Crystal & System & Method & Remark & Result \\
\hline
amorphous indium gallium oxide with an atomic In:Ga ratio of 2:1 & metal atom (of those within 4 Å) whose 1s level changes most at interstitial H (charge +1) & LAK on r2SCAN geometries & such values missed their lab check, which had only other elements; a learned potential made the glass; some sites include a lasting rearrangement of the glass & mean absolute ¹¹⁵In NQCC (C_Q) for 19 sites occupied by In 213 MHz; lower end of the range of ¹¹⁵In C_Q magnitudes at 19 indium sites 53 MHz; upper end of the range of ¹¹⁵In C_Q magnitudes at 19 indium sites 356 MHz; 1σ dispersion in the magnitude of C_Q (e²qQ/h) for ¹¹⁵In over 19 indium sites 85 MHz; average absolute ¹¹⁵In quadrupole coupling constant C_Q for the 5 sites where In is bonded to 5 O 263 MHz; average absolute ¹¹⁵In quadrupole coupling constant C_Q for the 14 sites where In is bonded to 6 O 195 MHz \\
amorphous InGaZnO4 of low density (4.75 g/cm³) & metal atom (of those within 4 Å) whose 1s level changes most at an O vacancy (charge +2) & HSE06 on r2SCAN geometries & such values missed their lab check, which had only other elements; a learned potential made the glass; some sites aren't minima in HSE06; some sites include a lasting rearrangement of the glass & mean absolute ¹¹⁵In NQCC (C_Q) for 14 sites occupied by In 353 MHz; lower end of the range of ¹¹⁵In C_Q magnitudes at 14 indium sites 186 MHz; upper end of the range of ¹¹⁵In C_Q magnitudes at 14 indium sites 646 MHz; 1σ dispersion in the magnitude of C_Q (e²qQ/h) for ¹¹⁵In over 14 indium sites 124 MHz; average absolute ¹¹⁵In quadrupole coupling constant C_Q for the 4 sites where In is bonded to 5 O 234 MHz \\
amorphous indium zinc oxide with an atomic In:Zn ratio of 2:1 & metal atom (of those within 4 Å) whose 1s level changes most at an O vacancy (charge +2) & HSE06 on r2SCAN geometries & such values missed their lab check, which had only other elements; a learned potential made the glass; some sites aren't minima in HSE06; some sites include a lasting rearrangement of the glass & mean absolute ¹¹⁵In NQCC (C_Q) for 24 sites occupied by In 265 MHz; lower end of the range of ¹¹⁵In C_Q magnitudes at 24 indium sites 145 MHz; upper end of the range of ¹¹⁵In C_Q magnitudes at 24 indium sites 443 MHz; 1σ dispersion in the magnitude of C_Q (e²qQ/h) for ¹¹⁵In over 24 indium sites 75 MHz; average absolute ¹¹⁵In quadrupole coupling constant C_Q for the 5 sites where In is bonded to 4 O 250 MHz; average absolute ¹¹⁵In quadrupole coupling constant C_Q for the 16 sites where In is bonded to 5 O 280 MHz \\
amorphous indium gallium oxide with an atomic In:Ga ratio of 3:1 & metal with a share of the trapped electrons at interstitial H (charge -1; with two electrons trapped on metals) & HSE06 on r2SCAN geometries & such values missed their lab check, which had only other elements; a learned potential made the glass; most sites may ionize in a larger cell; some sites aren't minima in HSE06; most sites include a lasting rearrangement of the glass; most sites are probably less stable than at charge +1 & mean absolute ¹¹⁵In NQCC (C_Q) for 48 sites occupied by In 280 MHz; lower end of the range of ¹¹⁵In C_Q magnitudes at 48 indium sites 64 MHz; upper end of the range of ¹¹⁵In C_Q magnitudes at 48 indium sites 594 MHz; 1σ dispersion in the magnitude of C_Q (e²qQ/h) for ¹¹⁵In over 48 indium sites 105 MHz; average absolute ¹¹⁵In quadrupole coupling constant C_Q for the 11 sites where In is bonded to 3 O 365 MHz; average absolute ¹¹⁵In quadrupole coupling constant C_Q for the 24 sites where In is bonded to 4 O 276 MHz \\
amorphous In-Ga-Zn oxide (In:Ga:Zn = 5:1:3) & nearest metal to an H on metal at an O vacancy holding one H (charge -1; with two electrons trapped on metals) & HSE06 on r2SCAN geometries & such values missed their lab check, which had only other elements; a learned potential made the glass; most sites may ionize in a larger cell; most sites are probably less stable than at charge +1 & mean absolute ¹¹⁵In NQCC (C_Q) for 5 sites occupied by In 271 MHz; lower end of the range of ¹¹⁵In C_Q magnitudes at 5 indium sites 150 MHz; upper end of the range of ¹¹⁵In C_Q magnitudes at 5 indium sites 354 MHz; 1σ dispersion in the magnitude of C_Q (e²qQ/h) for ¹¹⁵In over 5 indium sites 74 MHz \\
amorphous mixed oxide of indium, gallium and zinc in the atomic proportions 4:1:1 & metal with a share of the trapped electrons at an O vacancy holding one H (charge -1; with two electrons trapped on metals) & HSE06 on r2SCAN geometries & such values missed their lab check, which had only other elements; a learned potential made the glass; most sites may ionize in a larger cell; some sites aren't minima in HSE06; some sites include a lasting rearrangement of the glass; most sites are probably less stable than at charge +1 & mean absolute ¹¹⁵In NQCC (C_Q) for 33 sites occupied by In 254 MHz; lower end of the range of ¹¹⁵In C_Q magnitudes at 33 indium sites 117 MHz; upper end of the range of ¹¹⁵In C_Q magnitudes at 33 indium sites 430 MHz; 1σ dispersion in the magnitude of C_Q (e²qQ/h) for ¹¹⁵In over 33 indium sites 70 MHz; average absolute ¹¹⁵In quadrupole coupling constant C_Q for the 5 sites where In is bonded to 3 O 270 MHz; average absolute ¹¹⁵In quadrupole coupling constant C_Q for the 18 sites where In is bonded to 4 O 266 MHz \\
amorphous indium zinc oxide with an atomic In:Zn ratio of 1:1 & metal atom (of those within 4 Å) whose 1s level changes most at an O vacancy (charge +2) & LAK on r2SCAN geometries & such values missed their lab check, which had only other elements; a learned potential made the glass; some sites aren't minima in HSE06; some sites include a lasting rearrangement of the glass & mean absolute ¹¹⁵In NQCC (C_Q) for 15 sites occupied by In 268 MHz; lower end of the range of ¹¹⁵In C_Q magnitudes at 15 indium sites 170 MHz; upper end of the range of ¹¹⁵In C_Q magnitudes at 15 indium sites 393 MHz; 1σ dispersion in the magnitude of C_Q (e²qQ/h) for ¹¹⁵In over 15 indium sites 71 MHz; average absolute ¹¹⁵In quadrupole coupling constant C_Q for the 5 sites where In is bonded to 4 O 292 MHz; average absolute ¹¹⁵In quadrupole coupling constant C_Q for the 8 sites where In is bonded to 5 O 251 MHz \\
amorphous-phase In2O3 & nearest metal to an H on metal at interstitial H (charge -1) & DFT-r2SCAN & such values missed their lab check, which had only other elements; a learned potential made the glass; some sites aren't minima in HSE06; some sites include a lasting rearrangement of the glass; most sites probably have a lower form & mean absolute value of C_Q(In-115) over the 3 sites bonded to 6 O plus 1 H 187 MHz \\
amorphous mixed oxide of indium, gallium and zinc in the atomic proportions 3:1:1 & metal with a share of the trapped electrons at interstitial H (charge -1; with two electrons trapped on metals) & HSE06 on r2SCAN geometries & such values missed their lab check, which had only other elements; a learned potential made the glass; most sites may ionize in a larger cell; some sites aren't minima in HSE06; most sites include a lasting rearrangement of the glass; most sites are probably less stable than at charge +1 & average absolute ¹¹⁵In quadrupole coupling constant C_Q for the 9 sites where In is bonded to 5 O 198 MHz \\
amorphous mixed oxide of indium, gallium and zinc in the atomic proportions 2:1:2 & metal with a share of the trapped electrons at interstitial H (charge -1; with two electrons trapped on metals) & DFT-r2SCAN & such values missed their lab check, which had only other elements; a learned potential made the glass; most sites may ionize in a larger cell; some sites aren't minima in HSE06; most sites include a lasting rearrangement of the glass; most sites are probably less stable than at charge +1 & mean absolute ¹¹⁵In NQCC (C_Q) for 34 sites occupied by In 269 MHz; lower end of the range of ¹¹⁵In C_Q magnitudes at 34 indium sites 101 MHz; upper end of the range of ¹¹⁵In C_Q magnitudes at 34 indium sites 425 MHz; 1σ dispersion in the magnitude of C_Q (e²qQ/h) for ¹¹⁵In over 34 indium sites 80 MHz; average absolute ¹¹⁵In quadrupole coupling constant C_Q for the 8 sites where In is bonded to 3 O 335 MHz; average absolute ¹¹⁵In quadrupole coupling constant C_Q for the 16 sites where In is bonded to 4 O 245 MHz \\